DFT results

Compound, Space group, Theory, Energy separation ΔE to the next valence band [eV]
monoclinic strontium dicarbide, -, r²SCAN, 0.00
NaCuThSe₃, "Cmcm, #63", r2SCAN+rVV10, 0.00
BaIn₂Br₆, "R3, #146", r2SCAN+rVV10, 0.98
C12H12N2S2, P21, r2SCAN+rVV10, 0.10